Computed values

The reaction HfCp(NMe2)3 → C11H22HfN3* + H* (by C-H scission; HfCp(NMe2)3 = (cyclopentadienyl)tris(dimethylamido)hafnium) at a full inhibitor layer of 1,3-dimethylimidazol-2-ylidene (bound by IMe → C5H7N2* + ½ H2; 3.8 per nm²), less one molecule per cell, on Ru(0001) (clean surface) (in-plane cell area 1.57 nm²) was studied in rev-vdW-DF2//r²SCAN+rVV10 (remark: not checked against measurements; a product has no bond to the surface, and might desorb), where its ΔE, separated reactants → adsorbed products equals 0.20 eV.
Within r²SCAN+rVV10//rev-vdW-DF2, the reaction Mo((CH3)3CN)(N(CH3)2)2* → Mo((CH3)3CN)(N(CH3)2)* + N(CH3)2* on Mo(321) (remark: this method puts whole depositions too far uphill; a ligand is bound by another atom than usual) is found to have an energy of reaction with all species adsorbed separately of -1.46 eV.
The reaction O-Ru(C5H5)* + HCOOH → O-Ru(O2CH)* + CpH (co-reactant's ligand exchange; following O-H* + RuCp2 → O-Ru(C5H5)* + CpH; the grafted Ru is bonded to one O and one OH of the surface) on OH-terminated α-cristobalite SiO<sub>2</sub>(101), 4.9 single SiOH/nm² (in-plane supercell area 1.63 nm²) was studied in rev-vdW-DF2//r²SCAN+rVV10 (remark: not checked against measurements; other bonds change too), where its energy change on going from the separated reactants to the separated products equals 1.96 eV.